{"formula": "BeCdSn₂As₄", "sg": "I4̄, #82", "xc": "r2SCAN+rVV10", "computed E_gap [eV]": 0.49}